- 1T-hafnium disulphide, interstitial As: r2SCAN+rVV10 dNN(As–S) at q = +1 2.65 Å, dNN(As–S) at q = -1 2.22 Å